Simulation summary

Q: What does TASK on r2SCAN geometries give for wurtzite CdSe (P63mc) with Br on 2.78% of the Se sites (4.9×10²⁰ cm⁻³) (periodic array of neutral dopants, at the undoped r2SCAN+rVV10 lattice, no spin-orbit coupling) (remark: the same calculation in HSE06 missed its lab check)?
A: The EF − EV is 2.990 eV, the energy upshift ΔE of the fundamental absorption edge is 1.053 eV, the optical effective mass of electrons m*_opt is 0.344 m0 and the Drude plasma frequency is 1.40 eV.

Q: What does DFT (r2SCAN) give for P6_3mc ZnO with a substitutional Ge_Zn concentration of 8.8×10²⁰ cm⁻³ (2.08% of Zn sites) (ordered neutral dopants, r2SCAN lattice parameters of the pristine host, site symmetry 3m, spin-orbit coupling neglected) (remark: the same calculation in HSE06 missed its lab check; the Fermi level is uncertain)?
A: The EF − EV is 2.573 eV and the energy upshift ΔE of the fundamental absorption edge is 1.518 eV.

Q: What does DFT (r2SCAN) give for MgZnO₂ (Pmc2₁) with 6.25% Nb substitution for Mg (1.3×10²¹ cm⁻³) (ordered alloy, neutral dopants in a periodic supercell, undoped r2SCAN lattice parameters, without SOC) (remark: the same calculation in HSE06 missed its lab check)?
A: The EF − EV is 3.724 eV, the energy upshift ΔE of the fundamental absorption edge is 1.074 eV, the optical effective mass of electrons m*_opt is 0.515 m0 and the Drude plasma frequency is 1.88 eV.

Task: estimate the LAK on r2SCAN geometries result for α-Ga₂O₃ (R-3c) with 1.56 at.% of the Ga sublattice occupied by Hf (6.5×10^20 cm^-3) (periodic neutral impurities, r2SCAN lattice of the undoped host, spin-orbit coupling neglected) (remark: the same calculation in HSE06 missed its lab check).
Answer: EF − EV 4.736 eV, optical effective mass of electrons m*_opt 0.381 m0 and Drude plasma frequency 1.53 eV

Q: What does HSE06 on r2SCAN geometries give for MgZnO2 (Pmc21) with Nb on 6.25% of the Zn sites (1.3×10²¹ cm⁻³) (ordered alloy, periodic array of neutral dopants, at the undoped r2SCAN lattice, no spin-orbit coupling) (remark: this method missed its lab check)?
A: The EF − EV is 4.828 eV, the energy upshift ΔE of the fundamental absorption edge is 0.996 eV, the optical effective mass of electrons m*_opt is 0.490 m0 and the Drude plasma frequency is 1.93 eV.

Q: What does LAK on r2SCAN geometries give for InGaZnO₄ (space group R3m) doped with 1.4×10²¹ cm⁻³ Ta on 11.1% of the Ga sites (crystalline, Ga and Zn in distinct layers, ordered neutral dopants, lattice constants fixed at pristine r2SCAN values, dopant site symmetry m, SOC neglected) (remark: the same calculation in HSE06 missed its lab check; another form is close in energy, and other methods may prefer it)?
A: The EF − EV is 3.849 eV, the energy upshift ΔE of the fundamental absorption edge is 1.874 eV, the optical effective mass of electrons m*_opt is 0.642 m0 and the Drude plasma frequency is 2.42 eV.

Task: estimate the LAK on r2SCAN geometries result for α-Ga₂O₃:Ce (R-3c) with Ce_Ga on 6.25% of Ga sites, 2.6×10²¹ cm⁻³ (periodic neutral impurities, r2SCAN lattice of the undoped host, spin-orbit coupling neglected) (remark: the same calculation in HSE06 missed its lab check; the band is ill-defined, so it's taken as rigid; dopant states pin the Fermi level, so the carrier count is an estimate).
Answer: EF − EV 4.339 eV

Q: What does LAK on r2SCAN geometries give for MgZnO₂ (Pmc2₁) with In replacing 3.12% of the Mg atoms, a dopant density of 6.6×10²⁰ cm⁻³ (ordered alloy, neutral dopants in a periodic supercell, undoped r2SCAN lattice parameters, without SOC) (remark: the same calculation in HSE06 missed its lab check)?
A: The EF − EV is 3.361 eV, the energy upshift ΔE of the fundamental absorption edge is 0.512 eV, the optical effective mass of electrons m*_opt is 0.471 m0 and the Drude plasma frequency is 1.39 eV.

Task: estimate the LAK on r2SCAN geometries result for BP:Te (F-43m, N_Te = 6.7×10²⁰ cm⁻³, 1.56% of P sites) (periodic neutral impurities, r2SCAN lattice of the undoped host, spin-orbit coupling neglected) (remark: the same calculation in HSE06 missed its lab check).
Answer: EF − EV 1.913 eV, optical effective mass of electrons m*_opt 0.379 m0 and Drude plasma frequency 1.56 eV

Task: estimate the LAK on r2SCAN geometries result for cubic BN (F-43m) with a 3.12% Ge fraction on the B sublattice (2.7×10²¹ cm⁻³) (periodic neutral impurities, r2SCAN lattice of the undoped host, spin-orbit coupling neglected) (remark: the same calculation in HSE06 missed its lab check).
Answer: EF − EV 6.051 eV, optical effective mass of electrons m*_opt 0.456 m0 and Drude plasma frequency 2.84 eV

Q: What does DFT (r2SCAN) give for Re-doped β-Ga₂O₃ (C2/m, 4.17% of Ga sites substituted, 1.6×10²¹ cm⁻³) (neutral impurity under periodic boundary conditions, site surrounded by 6 O, site-symmetry group m (Cs), cell held at the undoped r2SCAN lattice, without spin-orbit coupling) (remark: the same calculation in HSE06 missed its lab check; dopant states pin the Fermi level, so the carrier count is an estimate)?
A: The EF − EV is 3.683 eV and the energy upshift ΔE of the fundamental absorption edge is 0.715 eV.

Q: What does DFT (r2SCAN) give for P6_3mc InN with a substitutional O_N concentration of 4.5×10²⁰ cm⁻³ (1.39% of N sites) (periodic neutral impurities, r2SCAN lattice of the undoped host, spin-orbit coupling neglected) (remark: the same calculation in HSE06 missed its lab check)?
A: The EF − EV is 1.293 eV, the energy upshift ΔE of the fundamental absorption edge is 1.328 eV, the optical effective mass of electrons m*_opt is 0.337 m0 and the Drude plasma frequency is 1.35 eV.